First-principles data

Crystal & System & Theory & Remark & Lowest unoccupied eigenvalue of the reacted slab, referenced to the vacuum level, with no gas-phase products present [eV] \\
\hline
H/Si(110) at a coverage of one H on every top-layer Si atom & etch step (*Si)(*SiH)2SiH + HF(g) + HF(g) → (*Si)(*SiH)2SiF + HF(g) + H2(g) (HF replacing H, with a second HF as the proton's relay), A_cell = 1.25 nm² & r2SCAN+rVV10 & its k-points omit Γ, so the gap may be too wide & -3.37 \\
α-cristobalite SiO2(101) with 4.9 single silanols per nm² & etch step (*O)3SiCl + HF(g) → (*O)3SiF + HCl(g) (HF replacing Cl), 1.63 nm² cell & HSE06-D3(BJ)//r2SCAN+rVV10 & - & -1.40 \\